{"compound": "Ru(0001) (clean surface)", "system": "MoCl5 adsorbed on a full inhibitor layer of pyridine (bound by pyridine → pyridine*; 2.5 per nm²), 1.57 nm² of surface per supercell", "method": "r²SCAN+rVV10", "closest approach of the molecule's Cl to any surface Ru atom [Å]": 2.49, "precursor Mo height relative to the top of the undisturbed layer (highest heavy atom) [Å]": 1.8, "Bader charge of the adsorbate [e]": -1.26}